Computed values

compound & space group & theory & computed energy band gap [eV] \\
\hline
Mn$_{3}$VO$_{4}$ & Pm-3m & PBE+U & 0.73 \\